Calculated properties

Q: What does mBEEF give for ScRhNiZn (space group F-43m, No. 216)?
A: The formation enthalpy is -0.63 eV atom⁻¹.

Task: estimate the DFT (LDA) result for TaMo2S5Se (space group P3m1, No. 156).
Answer: formation enthalpy -1.06 eV atom⁻¹

Q: What does DFT (r2SCAN) give for MoRh5 (space group P-62m, No. 189)?
A: The formation enthalpy is -0.17 eV atom⁻¹.

Task: estimate the BEEF-vdW result for CaMg7O8 (space group P3m1).
Answer: formation enthalpy -2.75 eV atom⁻¹

Task: estimate the PET-OMat-S (machine-learned potential) result for SrNbNiAs2 (space group I-4m2, No. 119).
Answer: formation enthalpy -0.67 eV atom⁻¹

Task: estimate the rev-vdW-DF2 result for Ti2HfN3 (space group Immm, No. 71).
Answer: formation enthalpy -1.93 eV atom⁻¹

Task: estimate the DFT-PBEsol result for Nb4AuAlC2 (space group P-6m2, No. 187).
Answer: formation enthalpy -0.54 eV atom⁻¹

Task: estimate the DFT (r2SCAN) result for HfVNi2Ge4 (space group P4mm).
Answer: formation enthalpy -0.35 eV atom⁻¹

Q: What does vdW-DF give for CdSn4Se5 (space group I4/m, No. 87)?
A: The formation enthalpy is -0.51 eV atom⁻¹.

Q: What does PET-OMat-S (machine-learned potential) give for Ta2Mo (space group P4/nmm, No. 129)?
A: The formation enthalpy is -0.08 eV atom⁻¹.

Task: estimate the DFT (r2SCAN) result for BaY (space group P-3m1, No. 164).
Answer: formation enthalpy 0.18 eV atom⁻¹

Task: estimate the optB88-vdW result for Lu2Pb2O7 (space group Fd-3m, No. 227) (remark: doubtful: it includes the strain energy of another functional's geometry).
Answer: formation enthalpy -2.32 eV atom⁻¹

Task: estimate the vdW-DF2 result for CaMg2Pt2 (space group I4/mmm, No. 139).
Answer: formation enthalpy -1.05 eV atom⁻¹

Q: What does PET-OMat-S (machine-learned potential) give for Cu8Ga (space group I4/mmm, No. 139)?
A: The formation enthalpy is -0.05 eV atom⁻¹.

Q: What does r2SCAN+D4+SOC give for RbLiZnS2 (space group C2/c, No. 15)?
A: The formation enthalpy is -1.33 eV atom⁻¹.

Task: estimate the r2SCAN-L result for MgZnSb2O7 (space group C2).
Answer: formation enthalpy -1.66 eV atom⁻¹

Q: What does DFT-PBEsol give for CaYGaSi (space group Amm2, No. 38)?
A: The formation enthalpy is -0.66 eV atom⁻¹.

Q: What does DFT (r2SCAN) give for ordered Ga0.6Al0.4P0.4As0.6 (space group R3m, No. 160)?
A: The formation enthalpy is -0.56 eV atom⁻¹.

Task: estimate the DFT-PBEsol result for Ta5TiCN5 (space group P3m1).
Answer: formation enthalpy -1.21 eV atom⁻¹

Q: What does vdW-DF2 give for Sc2Ni2Pb (space group Immm)?
A: The formation enthalpy is -0.38 eV atom⁻¹.

Q: What does optB88-vdW give for LaZn4Si3 (space group P4/mmm, No. 123)?
A: The formation enthalpy is -0.25 eV atom⁻¹.

Task: estimate the r2SCAN+SOC result for SbGa3Se4TeS (space group Cm, No. 8) (remark: doubtful: it includes the strain energy of another functional's geometry).
Answer: formation enthalpy -0.48 eV atom⁻¹

Task: estimate the hybrid DFT (HSE06) result for MoCuAl2 (space group P4/mmm, No. 123) (remark: doubtful: it includes the strain energy of another functional's geometry).
Answer: formation enthalpy -0.26 eV atom⁻¹

Task: estimate the PET-OMAD-S (machine-learned potential) result for ordered In0.5Al0.25Ga0.25Te (space group P1, No. 1).
Answer: formation enthalpy -0.26 eV atom⁻¹